{"formula": "AuBGeO4", "sg": "I-4", "xc": "r2SCAN", "ΔEf [eV per atom]": -1.47}
{"formula": "chalcostibite CuSbS2", "sg": "Pnma, No. 62", "case": "+1% [001] uniaxial strain, lateral dimensions fixed", "xc": "GW (G0W0@r2SCAN)", "calculated lowest direct band-gap energy E_dir [eV]": 1.155, "measured": "unstrained CuSbS2 (Pnma): smallest direct gap 1.6 eV (300 K, optical absorption)"}
{"formula": "monoclinic NaLi3B2F10", "sg": "C2/m, No. 12", "case": "+0.5% isotropic strain within the (001) plane", "xc": "r2SCAN", "lowest ω_opt(Γ) (< 0 if imaginary) [cm^-1]": 48.81}
{"formula": "monoclinic Tl2HfBr6", "sg": "C2/m, No. 12", "xc": "GLLB-SC", "hole conductivity effective mass (directional harmonic mean) [m_e]": 1.809}
{"formula": "orthorhombic BaAg2Sb4", "sg": "Fddd, No. 70", "xc": "LDA", "electronic DOS in a window of about ±0.4 eV centered on the Fermi energy [states/eV per atom]": 0.261}
{"formula": "trigonal MgPd3Ni2", "sg": "P-3m1, No. 164", "xc": "r2SCAN+rVV10", "total magnetic moment per atom [Bohr magnetons per atom]": 0.35}
{"formula": "tetragonal CaZrCo2", "sg": "P4/mmm, No. 123", "case": "with the lattice vectors of CaZrIr2", "xc": "HSE06", "electronic DOS in a window of about ±0.2 eV centered on the Fermi energy [states/eV per atom]": 0.623, "degree of spin polarisation around EF [%]": -24.45, "largest single-site spin moment (m_max) [μB]": 1.681}
{"formula": "hexagonal MgCuP", "sg": "P6_3mc, No. 186", "xc": "PBEsol", "bulk modulus B0 [GPa]": 97}
{"formula": "In4GaP4As", "sg": "Imm2", "xc": "PET-MAD-S 1.6 (machine-learned potential)", "lowest ω_opt(Γ) (< 0 if imaginary) [cm^-1]": 49.32}
{"formula": "ZrTiAu", "sg": "I4mm", "xc": "r2SCAN", "lowest ω_opt(Γ) (< 0 if imaginary) [cm^-1]": 107.8}
{"formula": "Sn2S5", "sg": "C2/m", "xc": "HSE06", "remark": "without LO-TO splitting", "highest-frequency Γ mode without LO–TO splitting [cm^-1]": 490}
{"formula": "monoclinic FeAlO4", "sg": "P2_1/c, No. 14", "xc": "HSE12s", "remark": "not the ground state", "atomic volume [Å³ per atom]": 8.9}
{"formula": "hexagonal Ti4GaAlN2", "sg": "P-6m2, No. 187", "xc": "WC", "electronic DOS in a window of about ±0.2 eV centered on the Fermi energy [states/eV per atom]": 0.437}
{"formula": "orthorhombic Sr3PbO4", "sg": "Amm2, No. 38", "xc": "PBEsol", "lowest ω_opt(Γ) (< 0 if imaginary) [cm^-1]": -109.1, "average high-frequency dielectric constant": 5.638, "orientationally averaged refractive index in the long-wavelength limit": 2.374}
{"formula": "orthorhombic Si5C", "sg": "Imm2, No. 44", "xc": "optB88-vdW", "remark": "doubtful: it includes the strain energy of another functional's geometry", "ΔEf [eV per atom]": 0.12}
{"formula": "rhombohedral Ti2CoAl3", "sg": "R-3m, No. 166", "case": "with the lattice vectors of Ti2AgAl3", "xc": "PBEsol", "electronic DOS in a window of about ±0.2 eV centered on the Fermi energy [states/eV per atom]": 1.116}
{"formula": "trigonal Sn2S2SeTe", "sg": "P3m1, No. 156", "case": "+1% [1-100] uniaxial strain, lateral dimensions fixed", "xc": "rVV10", "electronic DOS in a window of about ±0.2 eV centered on the Fermi energy [states/eV per atom]": 0.272, "ΔE vs. the undeformed cell [meV per atom]": 0.574, "axial stress under uniaxial loading (tensile positive) [GPa]": 0.766}
{"formula": "trigonal Sn6SSeTe4", "sg": "P3m1, No. 156", "xc": "vdW-DF-cx", "remark": "doubtful: it includes the strain energy of another functional's geometry", "ΔEf [eV per atom]": -0.36}
{"formula": "monoclinic AgGaSeTe", "sg": "Cc, No. 9", "case": "under 1.5 GPa", "xc": "r2SCAN", "atomic volume [Å³ per atom]": 26.9}
{"formula": "SiSn", "sg": "Pmm2", "xc": "GFN1-xTB (tight binding)", "atomic volume [Å³ per atom]": 27.1}
{"formula": "hexagonal Pt2Te", "sg": "P6_3/mmc, No. 194", "case": "+4.5% [1-100] uniaxial strain, lateral dimensions fixed", "xc": "CHGNet 0.3.0 (machine-learned potential)", "remark": "without LO-TO splitting", "highest-frequency Γ mode without LO–TO splitting [cm^-1]": 133}
{"formula": "hexagonal Ti4N2PSe", "sg": "P-6m2, No. 187", "xc": "PBEsol", "bulk modulus B0 [GPa]": 197}
{"formula": "tetragonal BaO2", "xc": "MN12-SX", "calculated bandgap energy [eV]": 3.68}
{"formula": "rhombohedral Cd4ZnTe5", "sg": "R3m, No. 160", "xc": "rVV10", "CBM effective mass [m_e]": 0.04}